rev-vdW-DF2 run on α-cristobalite SiO₂(101) slab bearing 4.9 single silanols (≡Si-OH) per square nanometer of surface, band of the bend of OH bonded to In (mixed with the torsion of OH bonded to Si; the lower in wavenumber of 2 such; one mode per cell) at the reacting site after the step In-O-H* + HfCl4 → In-O-HfCl3* + HCl (earlier: InMe3 binds at O-H and loses Me as CH4, then H2O replaces the grafted group's Me with OH, releasing CH4 (twice)), 1.6 nm² cell (remark: not checked against measurements; the product may have lower forms) finished: infrared intensity per cell for polarization perpendicular to the surface = 0.0 km/mol